First-principles data

[rev-vdW-DF2] dissociation of adsorbed (CH₃)₂NNH₂ into adsorbed CH₃N(CH₂)NH₂ and H on CO-precovered Mo(110) (10.7 CO per nm²), surface cell area 1.12 nm² (remark: the barrier may be too high, as the path starts above the reactants' lowest state; further bonds break past the saddle): C–H distance in the transition state, breaking bond = 1.60 Å, magnitude of the imaginary frequency at the transition state in the rigid-slab approximation = 685 cm-1, net atomic Bader charges summed over the adsorbate in the transition state = 0.19 e, ΔZPE‡ (forward) = -0.23 eV
[rev-vdW-DF2] reaction Ir(EtCp)(cod)* → Ir(cyclo[CH2CH2CHCHCH2CHCHCH])(EtCp)* + H* on Ir(100), cod: 1,5-cyclooctadiene: C–H distance in the transition state, breaking bond = 1.41 Å, magnitude of the imaginary frequency at the transition state in the rigid-slab approximation = 715 cm-1, net atomic Bader charges summed over the adsorbate in the transition state = 0.43 e, ΔZPE‡ (forward) = -0.16 eV
[rev-vdW-DF2] reaction RuCp2* + O* → Ru(cyclo[CCHCHCHCH])(Cp)* + OH* on Ru(10-15) precovered with 8.9 O per nm², surface cell area 1.69 nm² (remark: the layer has a lower arrangement that the search missed; the barrier may be far too high, as the path may not begin at the reactant's lowest pose; the layer rearranges into a higher form than its reference, and a lower one may exist; the search may have missed a lower arrangement of the layer): C–H distance in the transition state, breaking bond = 1.39 Å, length of the forming H-O bond in the transition state = 1.33 Å, magnitude of the imaginary frequency at the transition state in the rigid-slab approximation = 1616 cm-1, net atomic Bader charges summed over the adsorbate in the transition state = -0.53 e, ΔZPE‡ (forward) = -0.06 eV
[rev-vdW-DF2] cyclo[CH₂CH₂CH₂CHCH₂CH₂CHCH]* → cod* + H* on Pt(111), cod: 1,5-cyclooctadiene: C–H distance in the transition state, breaking bond = 1.71 Å, magnitude of the imaginary frequency at the transition state in the rigid-slab approximation = 573 cm-1, net atomic Bader charges summed over the adsorbate in the transition state = 0.28 e, ΔZPE‡ (forward) = -0.15 eV